Calculated properties

Crystal	Space group	Case	Functional	Remark	Result
nickel orthotitanate	Fd-3m	-	r2SCAN	doubtful: it includes the strain energy of another functional's geometry	E_f -2.13 eV per atom
HfZr2N3	C2/m	C2/m order	PBEsol	-	mean atomic volume 11.7 A^3/atom